Cs2NaTbCl6 (space group Fm-3m) by PET-OMat-S (machine-learned potential) -> incompressibility 18 GPa
CuHg2AlSe4 (space group I-42m) by PET-OMat-S (machine-learned potential) -> incompressibility 51 GPa
MgS₃Te₂Zn₄ (space group R3m) by PET-OMat-S (machine-learned potential) -> incompressibility 51 GPa
FeOs₃Ta₁₂ (space group I4/mmm) by MACE-MPA-0 (machine-learned potential) -> incompressibility 290 GPa